Compound  Space group  System  expt.  Method  Result
antiperovskite CInTi3  -  -  -  r2SCAN  vibrational free energy at 50 K 52 meV atom⁻¹; vibrational free energy at 100 K 50 meV atom⁻¹; vibrational free energy at 200 K 38 meV atom⁻¹; vibrational free energy at 298 K 17 meV atom⁻¹; vibrational free energy at 600 K -86 meV atom⁻¹; vibrational free energy at 1000 K -280 meV atom⁻¹
MgNi2Sn  Fm-3m  -  -  r2SCAN  Mg-projected mean phonon frequency 271 1/cm; Ni-projected mean phonon frequency 135 1/cm; Sn-projected mean phonon frequency 139 1/cm
MoN2  P-6m2  -  -  r2SCAN  highest longitudinal piezoelectric constant e 0.91 C m⁻²; effective d33 along the optimum direction 2.5 pC/N; largest shear piezoelectric modulus d 5.0 pC/N; hydrostatic piezoelectric strain coefficient (magnitude) 0.0 pC/N; maximum longitudinal piezoelectric voltage coefficient g33* 17.3 mV m/N; max. thickness-mode k² 1.1 %
CsGdSe3Zn  Cmcm  at 300 K  -  r2SCAN+rVV10  median phonon group velocity (heat-carrying modes, κ_max direction) 1.3 km s⁻¹; median phonon lifetime (heat-carrying modes, κ_max direction) 10 ps
HoCuGe  P63mc  -  -  r2SCAN  Drude plasma energy 2.1 eV; RMS Fermi speed 0.48 ×10⁶ m/s; spin-summed density of states at the Fermi energy 0.13 per eV per atom; dimensionless electron–phonon coupling (EPC) strength λ 0.12; electron-phonon coupling parameter for transport 0.13; phonon energy at 50% of the integrated transport EPC strength λtr 15 meV
Ga4SbAs3  P-43m  As 3d5/2 core level  -  HSE06  binding energy relative to the valence band maximum 40.23 eV
double perovskite AlCa2O6Ta  -  -  Ca(Al0.5Ta0.5)O3 (alloy, perovskite, P21/c): static permittivity 20 (ceramic, microwave frequency)  r2SCAN  static relative permittivity 21.3
AlGaO3  Pna21  at 300 K  -  r2SCAN  50% thermal conductivity accumulation frequency at 100 nm grain size 81 1/cm; 90% thermal conductivity accumulation frequency at 100 nm grain size 348 1/cm